First-principles data

compound; symmetry; method; result
BaCu2Sb2; P4/nmm; r2SCAN; "calculated density 7.14 g/cm^3; energy above the convex hull of competing phases -9 meV per atom; energy of cohesion 3.53 eV atom⁻¹; electronic density of states at the Fermi level N(EF) 0.32 per eV per atom"
Li3MnCrO5; C2/m; r2SCAN+U; ΔEf -2.3 eV atom⁻¹